[AM05] Ba2YS3 in P-3m1: density of states within about 0.2 eV of the Fermi level = 0.272 states/eV per atom
[r²SCAN+SOC] TaAl4 in I4/m: volume = 16.0 Å³/atom
[SevenNet-0 (machine-learned potential)] AgGa2AsTe2 in I-4m2: volume = 28.9 Å³/atom
[DFT-LDA] ordered TlI0.5Cl0.5 in Amm2, +1% biaxial strain parallel to (001): volume = 32.0 Å³/atom
[DFT-LDA] SnTe3 in P4/mmm (remark: without LO-TO splitting): highest zone-center phonon frequency = 151 cm-1
[GGA-PBEsol] Ni5Pb in R32: volume = 12.2 Å³/atom
[GGA-PBEsol] RuGa2 in Fddd: volume = 13.9 Å³/atom
[r²SCANh] MgBiS2Br in C2/m: volume = 24.0 Å³/atom